With DFT-HSE06, we obtain for the (10-11) surface of Ni3Sn4 in R-3m (10.5 Å film) a density of states within about 0.2 eV of the Fermi energy of 0.390 states/eV per atom. With DFT-r2SCAN, we obtain for the (1 0 0) surface plane of HfNb₂Sn in P2₁/m, No. 11 (thickness t = 4.2 Å) a density of states within about 0.2 eV of the Fermi energy of 1.197 states/eV per atom.